HSE06 on r2SCAN geometries gives an O atom (bonded to 1 Ga and 2 Zn at 1.78 to 1.93 Å) in amorphous InGaZnO4 (cooled at 270 K/ps) (defect-free, quenched sample 1) (remark: such values missed their lab check; a learned potential made the glass) a quadrupole coupling C_Q of ¹⁷O of 5.49 MHz.